First-principles data

* ZnTi3N2 (P63/mmc), dilute F solute: r²SCAN ΔH<sub>sol</sub>(F on N site) -2.58 eV, enthalpy of solution of F substituting for N at the solubility limit 2.11 eV, volume change per F atom substituting for N 1.0 Å^3
* Ti5Sn2N3 (R-3m), dilute F solute: r²SCAN ΔH<sub>sol</sub>(F on N site) -3.13 eV, enthalpy of solution of F substituting for N at the solubility limit 1.50 eV, volume change per F atom substituting for N 4.7 Å^3